Calculated properties

With AK13, we obtain for InWN3 [Pmc21] (+1% biaxial strain in the (001) plane) an optical absorption threshold at 10 per micron of 2.253 eV, a reflectivity R(λ = 589 nm) of 35.38 %, a n(589 nm) of 3.901, an optical extinction coefficient at a wavelength of 589 nm of 0.358, a n(193 nm) of 2.101 and an optical extinction coefficient at a wavelength of 193 nm of 1.676. With WC, we obtain for InLu₃C [Pm-3m] an average volume per atom of 21.0 Å3/atom. Calculations on Mo₃Sr₂O₈ [C2/m] (on the lattice of Sr2Ti3O8) with LDA yield a theoretical band gap of 0.00 eV. Calculations on Ga₇Pt₂Sc [I4/mmm] with MS2 (remark: doubtful: it includes the strain energy of another functional's geometry) yield a formation energy of -0.60 eV per atom.